Calculated properties

When monoclinic ordered Mg0.5Zn1.5GeO4 [Cm] is calculated with rigid-ion Morse (force field) (remark: doubtful: the cell and its end members may not have kept one structure), the enthalpy of mixing ΔH_mix from the Cmc21 end members Mg2GeO4 and Zn2GeO4 is 4.748 meV atom⁻¹.